DFT results

compound; system; theory; remark; electronic energy of the first transition state relative to the separated reactants (Si-O forms and H transfer) [kJ/mol]
oxidation of the Si-Si bond of SiH2F-SiH3 (Si cluster model) by H2O2(aq) with F⁻(aq); 3 further explicit waters, etchant at 1 mol/L, its parts already together, multistep oxidation; ωB97M-V/SMD//B3LYP-D4; "this method missed its lab check; no saddle was found, so a constrained structure stands in for it"; -6.4